Calculated properties

Compound & Space group & Case & Method & Remark & ΔH$_f$ [eV per atom] \\
\hline
SrMgBi$_4$O$_8$ & Cm & - & r2SCAN+D3(BJ) & - & -1.78 \\
SnAl2GeP4 & Amm2 & Amm2 order with 100% unlike pairs & DFT-PBEsol & - & -0.17 \\
MnFe5Ga4 & P4/mmm & - & OFR2 & doubtful: it includes the strain energy of another functional's geometry & -0.01 \\
SnMoS2Se2 & Pm & - & BEEF-vdW & - & -0.38 \\
CsMnOsO$_6$ & P$\bar{3}$1m & - & BEEF-vdW & doubtful: it includes the strain energy of another functional's geometry & -1.27 \\
HfWS$_2$Te$_2$ & P3m1 & - & r2SCAN+rVV10 & - & -0.77 \\
Ce2TiO6 & P-3m1 & - & MACE-MPA-0 (machine-learned potential) & - & -3.33 \\
Ga$_2$InAs$_2$Sb & P3m1 & - & GAM & - & -0.14 \\
CaMgSb & I4/mmm & - & MACE-MPA-0 (machine-learned potential) & - & -0.70 \\
In$_4$Al$_3$As$_4$Sb$_3$ & R3m & - & DFT (r2SCAN) & - & -0.33 \\
Hf$_2$Ni$_3$Cu$_3$ & R32 & - & SCAN+rVV10 & doubtful: it includes the strain energy of another functional's geometry & -0.35 \\
Cr2AgN & Pmmn & - & PET-OMat-S (machine-learned potential) & not the ground state & -0.11 \\
Cd$_3$Pb$_2$Se$_5$ & Imm2 & - & vdW-DF-cx & doubtful: it relaxed to a cell whose proportions differ from the given one's by over 8% & -0.41 \\
La$_2$Au$_3$Al$_4$Ge & P$\bar{4}$m2 & - & DFT (LDA) & doubtful: it includes the strain energy of another functional's geometry & -0.76 \\
TaRh & Pmma & - & N12 & - & -0.44 \\
Y$_4$Al$_3$N$_7$ & R3m & - & DFT-PBEsol & - & -1.40 \\
RuPdGe2Si2 & R-3m & - & DFT (r2SCAN) & - & -0.12 \\
Ba$_2$AlPbS$_6$ & P4/mmm & - & SCAN+rVV10 & doubtful: it includes the strain energy of another functional's geometry & -1.20 \\
ordered Mg$_{0.5}$Zn$_{0.5}$Se & R3m & - & SevenNet-0 (machine-learned potential) & - & -0.98 \\
YCoGa5 & P4/mmm & - & BEEF-vdW & - & -0.44 \\
Cs$_2$Sr$_2$STe$_2$ & C2/m & - & DFT (r2SCAN) & - & -1.66 \\
Mg$_3$Hg$_2$S$_4$Se & I$\bar{4}$m2 & - & PET-OMat-S (machine-learned potential) & - & -0.90 \\
Ni$_5$SnS$_2$ & I4/mmm & - & r2SCAN+rVV10 & - & -0.36 \\
Pb8S5SeTe2 & P2/m & - & MACE-MPA-0 (machine-learned potential) & - & -0.49 \\